ordered Sn0.4Si0.6 (space group I-4m2, no. 119), neutral Si monovacancy (site 3 of 3), 30-site supercell, μ_Si at the Si-rich limit by AM05 (remark: doubtful: it includes the strain energy of another functional's geometry) → formation energy 1.57 eV
Hf4ZrS2Se8 (space group P3m1), neutral Zr interstitial, 45-atom cell, from the pure elements by DFT-PBEsol (remark: doubtful: it includes the strain energy of another functional's geometry) → formation energy -1.23 eV
YSc4 (space group C2/m, no. 12), neutral Sc monovacancy, 30-site supercell, μ_Y at the Y-rich limit by PET-OMat-S (machine-learned potential) → formation energy 1.64 eV
Sr10Si10O (space group C2/m), neutral N interstitial, 42-atom cell, from the pure elements by DFT-PBEsol → formation energy -1.12 eV
V3Cu (space group Pm-3n, no. 223), neutral Cu monovacancy, 32-site supercell, μ_V at the V-rich limit by PET-OMat-S (machine-learned potential) → formation energy 2.33 eV
PH4Br (space group P4/nmm, no. 129), neutral H self-interstitial, 48 atoms per supercell, pure elements as reference by DFT (LDA) (remark: doubtful: it includes the strain energy of another functional's geometry) → formation energy 2.65 eV
Hf3Rh4In (space group R-3m, no. 166), neutral Hf antisite on the Rh site (8-fold site), 32 atoms per supercell, pure elements as reference by AM05 (remark: doubtful: it includes the strain energy of another functional's geometry) → formation energy 2.38 eV
Ag4Al7 (space group P1, no. 1), neutral Ag monovacancy (site 4 of 4), 33-site supercell, μ_Al at the Al-rich limit by PET-OMat-S (machine-learned potential) → formation energy 0.45 eV
NaCaCrH6 (space group F-43m), neutral Cr vacancy, 36-atom cell, from the pure elements by vdW-DF (remark: doubtful: it includes the strain energy of another functional's geometry) → formation energy 2.42 eV
Ta5Cr (space group Cmmm, no. 65), neutral Ta monovacancy (site 3 of 3), 24-site supercell, μ_Ta at the Ta-rich limit by DFT-HSE06 (remark: doubtful: it includes the strain energy of another functional's geometry) → formation energy 3.06 eV
Sc3Ni7B2 (space group C2/m, no. 12), neutral Sc monovacancy (16-fold site), 36 atoms per supercell, pure elements as reference by DFT (LDA) (remark: doubtful: it includes the strain energy of another functional's geometry) → formation energy 2.21 eV
YPdAuAg (space group I-4m2, no. 119), neutral Y monovacancy, 32 atoms per supercell, pure elements as reference by PET-OMAD-S (machine-learned potential) → formation energy 3.19 eV